DFT results

HSE06 at r2SCAN's lattice gives Al on C's site next to O on C's site in C (space group Fd-3m) (charge -2, C1 symmetry) a bond length r(O–C) in the defect centre of 1.284 angstrom.

r2SCAN+rVV10 gives an O atom (bonded to C; one of 2 alike) of intact adsorbed dicobalt hexacarbonyl tert-butylacetylene on bare cubic TaN(100), distorted (coverage 0.65 per nm²) (remark: the thin slab distorts; the surface is metastable, as it has a lower form; a lower magnetic state wasn't used; partly dissociated, with a bond stretched by over 18%) a bond distance R(O–C) of 1.15 angstrom and a height z (z = 0 at the top heavy atom of the adsorbate-free surface) of 4.2 angstrom.